DFT results

Formula & Symmetry & Functional & Distance to the next valence band [eV] \\
\hline
orthorhombic Li$_{6}$H$_{4}$O & Cmcm & r²SCAN & 0.00 \\
rhombohedral Na$_{4}$BaP$_{2}$ & R$\bar{3}$m & r2SCAN+rVV10 & 0.00 \\
orthorhombic BiCuSe$_{2}$ & Pnma & r2SCAN+rVV10 & 0.00 \\
monoclinic Ga$_{2}$Te$_{2}$S & Cc & r2SCAN+rVV10 & 0.52 \\
NaLi2LaAs2 & P-3m1 & r²SCAN & 0.10 \\
monoclinic AuScAs$_{2}$O$_{7}$ & C2 & r²SCAN & 0.32 \\
tetragonal PtSe & P4$_{2}$/m & r²SCAN & 0.00 \\
orthorhombic Ca$_{3}$ZnO$_{4}$ & Pmn2$_{1}$ & r²SCAN & 0.00 \\
monoclinic RbTlCdBr$_{4}$ & P2$_{1}$/m & r2SCAN+rVV10 & 0.00 \\
rhombohedral LuGaSe$_{2}$ & R$\bar{3}$m & r2SCAN+rVV10 & 1.77 \\
orthorhombic Fr$_{2}$Cu$_{2}$HfSe$_{4}$ & C222 & r2SCAN+rVV10 & 0.00 \\
monoclinic BaAg$_{2}$SiTe$_{2}$Se$_{2}$ & C2 & r2SCAN+rVV10 & 1.21 \\
monoclinic BaC$_{2}$O$_{4}$·2H$_{2}$O & P2$_{1}$/c & r2SCAN+rVV10 & 0.00 \\
triclinic C$_{12}$H$_{11}$FeNO$_{5}$S & P$\bar{1}$ & r2SCAN+rVV10 & 0.11 \\
tetragonal selenium dioxide & P4$_{1}$2$_{1}$2 & r²SCAN & 0.47 \\
orthorhombic KAgThS$_{3}$ & Cmcm & r2SCAN+rVV10 & 0.00 \\
monoclinic Li$_{2}$LaYSe$_{4}$ & P2/m & r²SCAN & 0.12 \\
monoclinic Na$_{3}$TcN$_{3}$ & P2$_{1}$/c & r²SCAN & 0.00 \\
monoclinic NaCa$_{2}$ScBr$_{8}$ & P2/m & r2SCAN+rVV10 & 0.02 \\
orthorhombic LiCu$_{3}$S$_{2}$ & Ibam & r²SCAN & 0.06 \\
monoclinic Cs$_{2}$ThCl$_{8}$ & C2/m & r2SCAN+rVV10 & 0.12 \\
tetragonal Hg$_{2}$SiTe$_{4}$ & I$\bar{4}$2m & r2SCAN+rVV10 & 0.00 \\
tetragonal GeF$_{3}$ & P4$_{2}$/mcm & r²SCAN & 0.44 \\
monoclinic ordered Cs$_{1.5}$Rb$_{0.5}$CdGe & Pm & r²SCAN & 0.55 \\
Ac3Ga2RhO9 & P-3m1 & r²SCAN & 0.00 \\
C8H10CuNS & R3 & r2SCAN+rVV10 & 0.00 \\
C6H10N8O8Zn3 & P21/c & r2SCAN+rVV10 & 0.00 \\
Rb2HfMoN4 & I-4 & r²SCAN & 0.00 \\
monoclinic Cs$_{3}$TcN$_{3}$ & C2/m & r2SCAN+rVV10 & 1.24 \\
FrK2At3 & P-3m1 & r2SCAN+rVV10 & 0.00 \\
triclinic C$_{14}$H$_{14}$O$_{4}$ & P$\bar{1}$ & r2SCAN+rVV10 & 0.22 \\
Mg3MnH7 & P63/mmc & r²SCAN & 0.00 \\